Simulation summary

1. initially bare Si(111), with adatoms and rest atoms (2×2), then modified (added H: 2.6 per nm²), recoil ejection of SiH from the surface, kick along the outward normal to the group SiH as a whole, which has 3 Si-Si bonds to the surface and whose Si lies 2.86 Å below the highest atom, 1.54 nm² cell at 0 K: r2SCAN molecular dynamics (remark: not checked against measurements) outward kinetic energy left to the SiH once it has escaped (estimated after a recoil of 8.937 eV) 0.17 eV, outward kinetic energy left to the SiH once it has escaped (estimated after a recoil of 10.09 eV) 1.75 eV